Calculated properties

Pt₈Al₂Ge (C2/m) by r²SCAN → quadrupole coupling size (Ge) 8.87 MHz, highest NQR line (Ge) 1.48 MHz
CsScH2As2O8 (P21/c) by r²SCAN → quadrupole coupling size (Sc) 7.04 MHz, highest NQR line (Sc) 1.36 MHz
TiCrAlC (P6₃mc) by r²SCAN → quadrupole coupling size (Cr) 3.22 MHz, highest NQR line (Cr) 1.76 MHz, field gradient Vzz (Al) -3.87 ×10²¹ V/m², field gradient's asymmetry (Al) 0.10, quadrupole coupling size (Al) 13.7 MHz, highest NQR line (Al) 4.10 MHz
double perovskite Sr₂GdSbO₆ by r²SCAN → quadrupole coupling size (Gd) 82.3 MHz, highest NQR line (Gd) 41.2 MHz, field gradient Vzz (Sb) 0.92 ×10²¹ V/m², field gradient's asymmetry (Sb) 0.94, quadrupole coupling size (Sb) 12.1 MHz, highest NQR line (Sb) 3.24 MHz
Ba₂CuIrO₆ (I4/mmm) by r2SCAN+U → quadrupole coupling size (Cu) 113 MHz, highest NQR line (Cu) 56.3 MHz
InCrTeO₆ (P-31c) by r2SCAN+U → quadrupole coupling size (O) 6.64 MHz, highest NQR line (O) 1.78 MHz
NbCoAu (Cmcm) by r²SCAN → quadrupole coupling size (Co) 29.6 MHz, highest NQR line (Co) 6.21 MHz
Rb₃Sb₂I₆Cl₃ (P-3m1) by r2SCAN+rVV10 → quadrupole coupling size (I) 854 MHz, highest NQR line (I) 256 MHz, field gradient Vzz (Cl) 11.3 ×10²¹ V/m², field gradient's asymmetry (Cl) 0.09, quadrupole coupling size (Cl) 22.3 MHz, highest NQR line (Cl) 11.2 MHz
Cs6H2Br3Cl (C2/m) by r2SCAN+rVV10 → quadrupole coupling size (Cl) 1.05 MHz, highest NQR line (Cl) 0.528 MHz
BaSr₂AlO₄F (I4/mcm) by r²SCAN → quadrupole coupling size (Sr) 27.5 MHz, highest NQR line (Sr) 4.43 MHz, field gradient Vzz (Al) -1.76 ×10²¹ V/m², field gradient's asymmetry (Al) 0.00, quadrupole coupling size (Al) 6.24 MHz, highest NQR line (Al) 1.87 MHz
Co2ZrGe4O12 (P4/nbm) by r2SCAN+U → quadrupole coupling size (Zr) 37.2 MHz, highest NQR line (Zr) 11.2 MHz, field gradient Vzz (Ge) -8.09 ×10²¹ V/m², field gradient's asymmetry (Ge) 0.35, quadrupole coupling size (Ge) 38.3 MHz, highest NQR line (Ge) 6.33 MHz
MgZr₃Ti (C2/m) by r²SCAN → quadrupole coupling size (Ti) 5.24 MHz, highest NQR line (Ti) 1.08 MHz
HfTiAu₆ (Pmm2) by r²SCAN → quadrupole coupling size (Ti) 7.20 MHz, highest NQR line (Ti) 1.53 MHz
ZrCuGaAl (Pmmm) by r²SCAN → quadrupole coupling size (Cu) 16.4 MHz, highest NQR line (Cu) 8.36 MHz, field gradient Vzz (Ga) 8.67 ×10²¹ V/m², field gradient's asymmetry (Ga) 0.10, quadrupole coupling size (Ga) 35.8 MHz, highest NQR line (Ga) 18.0 MHz
Mg₃Rh₃CuZn₂ (P-62m) by r²SCAN → quadrupole coupling size (Zn) 5.02 MHz, highest NQR line (Zn) 1.51 MHz
Th₂Mn₂Si₂C (C2/m) by r²SCAN → quadrupole coupling size (Mn) 37.6 MHz, highest NQR line (Mn) 11.1 MHz, field gradient Vzz (Si) 4.05 ×10²¹ V/m², field gradient's asymmetry (Si) 0.16, field gradient Vzz (C) -1.43 ×10²¹ V/m², field gradient's asymmetry (C) 0.56